## monoclinic C₂₆H₁₉N₃O₆ [C2]
r2SCAN+rVV10 shifted to the HSE06 gap results
refractive index at 589 nm (at 8° from c): 1.60
refractive index at 589 nm (nearly perpendicular to the bc plane): 1.92
refractive index at 589 nm (along b): 1.97

## tetragonal Hf₆RuZn [I4/mmm]
r2SCAN results
nearest neighbours (Hf–Ru): 2.83 Å
nearest neighbours (Hf–Zn): 2.83 Å
nearest neighbours (Hf–Hf): 3.11 Å

## tetragonal CrPdPt₆ [P4/mmm]
r2SCAN results
mean Bader charge (Cr): 1.23 e
mean Bader charge (Pd): 0.15 e
mean Bader charge (Pt): -0.23 e

## LiGeSbO5 [C2/c]
r2SCAN shifted to the HSE06 gap results
refractive index at long wavelengths: 1.79
electronic permittivity: 3.22
refractive index at 589 nm: 1.82
birefringence at long wavelengths: 0.019
birefringence at 589 nm: 0.020
Abbe number: 43

## monoclinic KTl₃In₂I₆ [C2/m]
r2SCAN+rVV10 results
theoretical band gap: 2.08 eV

## orthorhombic WNiB₂ [Pnma]
r2SCAN results
interband ε2 (3 eV): 15
interband ε2 (5 eV): 12

## trigonal InGeSe₃ [P3̄1m]
r2SCAN+rVV10 results
shear modulus: 17.8 GPa
Young's modulus: 45.2 GPa
Poisson ratio: 0.27
density: 5.50 g/cm³
hydrostatic bulk modulus: 25.9 GPa
universal anisotropy index: 4.1

## monoclinic CrPd₈Pt₂ [C2/m]
r2SCAN results
mean Bader charge (Cr): 1.07 e
mean Bader charge (Pd): -0.09 e
mean Bader charge (Pt): -0.18 e